At the DFT-r2SCAN level, Sr₂La₂Mn₃AlSi₄B₁₂(310) surface in C2 shows an E_surf of 1.4 J/m2.
According to DFT-r2SCAN, VPd₃S(11-1) surface in Cc has an E_surf of 0.6 J/m2.
At the DFT-r2SCAN level, V₉TlSn₂(10-11) surface in P-3c1 shows an E_surf of 1.9 J/m2.
According to DFT-r2SCAN, YPd₁₅Sn₄(112) surface in P4/mmm has an E_surf of 1.5 J/m2.
At the DFT-r2SCAN level, CrMoO₃(10-14) surface in R3c (remark: may be polar) shows an E_surf of 1.7 J/m2.
At the DFT-r2SCAN level, the (110) surface of NaSbO3 in Fd-3m shows an E_surf of 1.4 J/m2.
At the r2SCAN+U level, LuCuO₃(10-10) surface in P6₃cm shows an E_surf of 1.0 J/m2.
At the DFT-r2SCAN level, the (10-10) surface of alpha-B2O3 in P3121 shows an E_surf of 0.6 J/m2. Measurements on B2O3 (phase not stated) find a mean surface energy of 0.096 J/m² (solid).
At the r2SCAN+rVV10 level, NaCdInSb₂(001) surface in P2/m shows an E_surf of 0.4 J/m2.
At the r2SCAN+rVV10 level, Hg₃AsSe₄I(0001) surface in P6₃mc (remark: may be polar) shows an E_surf of 0.2 J/m2.
At the DFT-r2SCAN level, Al₂Ge₂O₇(103) surface in P2/m shows an E_surf of 1.2 J/m2.
At the DFT-r2SCAN level, CoPd₅Sb₃(010) surface in Amm2 (no spin) shows an E_surf of 0.9 J/m2.
At the r2SCAN+rVV10 level, rock-salt PbSe(210) surface shows an E_surf of 0.5 J/m2.
According to DFT-r2SCAN, HfCoNi₄(111) surface in F-43m has an E_surf of 2.4 J/m2.
At the DFT-r2SCAN level, Y₃AlH₄(100) surface in P4/mmm shows an E_surf of 1.3 J/m2.
According to r2SCAN+rVV10, the (21-30) surface of wurtzite BeO in P63mc has an E_surf of 1.9 J/m2.